HSE06 hybrid DFT predicts that the (110) surface of Co3Zn [P4/mmm] (3.6 Å film) (remark: doubtful: it includes the strain energy of another functional's geometry) has a surface energy γ of 1.48 J m⁻².
HSEsol+SOC predicts that the ScZrRuAg (110) surface [No. 99] (d_slab = 6.7 Å) (remark: doubtful: it includes the strain energy of another functional's geometry) has a surface energy γ of 1.66 J m⁻².